Calculated properties

At the rVV10 level, triclinic SnPbCd2Br4I4 [P-1] (biaxially strained by +2.25% in the (100) plane, cell otherwise fixed) shows a reciprocal of the direction-averaged inverse hole effective mass of 1.362 m_e, an E_strained − E_unstrained of 4.605 meV/atom and a mean in-plane stress (negative in compression) of 0.840 GPa.

According to r2SCAN, a free-standing 2D crystal of C3NH5Cl (remark: doubtful: two programs disagree under PBEsol) has a reciprocal of the direction-averaged inverse hole effective mass of 3.021 m_e.

According to PBEsol, ZrPd2O6 [P-31m] has a reciprocal of the direction-averaged inverse hole effective mass of 1.370 m_e.

At the GLLB-SC level, triclinic C8H26Al2N4 [P-1] (at 6 gigapascals) shows a reciprocal of the direction-averaged inverse hole effective mass of 3.177 m_e.

At the r2SCAN level, wurtzite magnesium telluride [P63mc] (-4.5% [11-20] uniaxial strain) shows a reciprocal of the direction-averaged inverse hole effective mass of 0.533 m_e, an E_strained − E_unstrained of 8.777 meV/atom and a σ (uniaxial, tension positive) of -1.888 GPa.

According to LDA, hexagonal SnMg2F6 [P-62m] has a reciprocal of the direction-averaged inverse hole effective mass of 2.931 m_e.

At the LDA level, tetragonal AgScF4 [P4/mmm] (remark: doubtful) shows a reciprocal of the direction-averaged inverse hole effective mass of 4.120 m_e.

At the mBJ level, monoclinic SiGe5N8 [Pm] (sheared by +3.6% between the [001] and [010] axes) (remark: doubtful) shows a reciprocal of the direction-averaged inverse hole effective mass of 4.648 m_e.

At the HSE06+D3 level, orthorhombic AuC6F5 [Cmcm] (remark: doubtful) shows a reciprocal of the direction-averaged inverse hole effective mass of 0.729 m_e.

According to LDA+U, orthorhombic MgVO3 [Cmcm] (under biaxial strain of -3% in the (010) plane) has a reciprocal of the direction-averaged inverse hole effective mass of 5.774 m_e and a largest local spin magnetic moment μ_spin of 1.043 μB.

According to r2SCAN, tetragonal LuZnSbO [P4/nmm] has a reciprocal of the direction-averaged inverse hole effective mass of 0.297 m_e.

At the AM05 level, monoclinic SrBaO4 [C2/m] (remark: doubtful) shows a reciprocal of the direction-averaged inverse hole effective mass of 3.264 m_e.

According to rev-vdW-DF2, monoclinic tellurium dioxide (TeO2) [C2/c] has a reciprocal of the direction-averaged inverse hole effective mass of 1.046 m_e.

At the r2SCAN+D3(BJ)-ATM level, C7H5Br2NO2 [P-1] (at 3 GPa) (remark: doubtful) shows a reciprocal of the direction-averaged inverse hole effective mass of 2.325 m_e.

According to r2SCAN+D3(BJ), HfSn2S6 [C2/m] has a reciprocal of the direction-averaged inverse hole effective mass of 0.754 m_e.

At the HSEsol+SOC level, monoclinic dibarium trisilicate (Ba2Si3O8) [P21] (under biaxial strain of +0.75% in the (001) plane) (remark: doubtful) shows a reciprocal of the direction-averaged inverse hole effective mass of 4.902 m_e.

According to TASK, monoclinic Ge3Si3N8 [C2] (remark: doubtful) has a reciprocal of the direction-averaged inverse hole effective mass of 1.461 m_e.

At the r2SCAN level, orthorhombic Bi2TeO6 [Aea2] shows a reciprocal of the direction-averaged inverse hole effective mass of 2.853 m_e.

According to PBEsol, monoclinic Cu2HgSc2S5 [Cm] (remark: doubtful) has a reciprocal of the direction-averaged inverse hole effective mass of 1.482 m_e.

At the mBEEF level, HgSc4As4Se [R3m] shows a reciprocal of the direction-averaged inverse hole effective mass of 0.651 m_e.

According to r2SCAN, tetragonal LaLuV2O8 [I-4m2] (under biaxial strain of -0.8% in the (100) plane) (remark: doubtful) has a reciprocal of the direction-averaged inverse hole effective mass of 1.573 m_e.

According to LDA, tetragonal magnesium germanium arsenide (MgGeAs2) [I-42d] has a reciprocal of the direction-averaged inverse hole effective mass of 0.121 m_e.

At the r2SCAN+D4 level, orthorhombic CsAgZnSe2 [Cmme] (remark: doubtful) shows a reciprocal of the direction-averaged inverse hole effective mass of 0.919 m_e.

According to PBEsol, monoclinic Al2In4SbPAs4 [Cm] (remark: doubtful: the gap is so narrow that the bands may be inverted) has a reciprocal of the direction-averaged inverse hole effective mass of 0.073 m_e.

According to rVV10, 9R-zinc sulphide [R3m] has a reciprocal of the direction-averaged inverse hole effective mass of 0.418 m_e. Experiment gives ZnS (phase not stated) a hole mass of 0.58 m_e.

At the GFN1-xTB (tight binding) level, trigonal silicon carbide (SiC) [P3m1] (sheared by +2.25% between the [11-20] and [0001] axes) shows a reciprocal of the direction-averaged inverse hole effective mass of 0.917 m_e, an E_strained − E_unstrained of 2.060 meV/atom and a stress in shear of 2.595 GPa. Measurements on unstrained SiC (alpha, wurtzite, P63mc) find a hole mass of 1 m_e (300 K).

At the LDA level, ReO3-type tungsten(VI) oxide (at 10 gigapascals) (remark: doubtful) shows a reciprocal of the direction-averaged inverse hole effective mass of 1.627 m_e.

At the PBEsol+D3(BJ) level, triclinic C7H7ClO4 [P-1] (at 2 gigapascals) shows a reciprocal of the direction-averaged inverse hole effective mass of 3.293 m_e.

At the r2SCAN level, trigonal Cd3Mg3S2Se4 [P3m1] shows a reciprocal of the direction-averaged inverse hole effective mass of 0.522 m_e.

At the MN15-L level, SnS2 [Fd-3m] (at 2 GPa) shows a reciprocal of the direction-averaged inverse hole effective mass of 0.819 m_e.

At the PBEsol+D3(BJ) level, Cs4MgCdSn2 [Cm] (remark: doubtful) shows a reciprocal of the direction-averaged inverse hole effective mass of 0.772 m_e.

At the PBEsol level, tetragonal digallium pentatelluride (Ga2Te5) [I4/m] (uniaxial [100] strain of +3%, laterally clamped) (remark: doubtful) shows a reciprocal of the direction-averaged inverse hole effective mass of 0.398 m_e.